Calculated properties

With r2SCAN+rVV10, we obtain for monoclinic CsTl2SF in No. 11 an energy separation between the two highest valence bands of 0.48 eV.